Calculated properties

| Crystal | Symmetry | Functional | Result |
|---|---|---|---|
| V3S4 | #12 | DFT-r2SCAN | log moment slope with log volume 0.72; hydrostatic bulk modulus 83.0 GPa |
| Ca2YAu6 | #12 | DFT-r2SCAN | width of hyperbolic range 0.00 eV; mean interband ε2 from 800 to 2500 nm 35 |
| CsBiSnI6 | #149 | DFT-HSE06 | computed band gap 2.8 eV |
| ScMoO4F | #12 | DFT-r2SCAN | hydrostatic bulk modulus 19.8 GPa |
| SrMg11Pd | #12 | DFT-r2SCAN | formation energy -0.1 eV/atom |
| MnSbSe3 | #62 | r2SCAN+rVV10 | mean Bader charge (Mn) 1.18 e; mean Bader charge (Sb) 1.00 e; mean Bader charge (Se) -0.73 e |
| TaVMn2Ir2Al2 | #115 | DFT-r2SCAN | interband ε2 (0.5 eV) 0.55; interband ε2 (0.75 eV) 0.77; interband ε2 (1 eV) 2.5; interband ε2 (1.25 eV) 8.5; interband ε2 (1.5 eV) 18; interband ε2 (2 eV) 37 |
| TaNbRh2Sn2 | #6 | DFT-r2SCAN | volume 19 Å³/atom |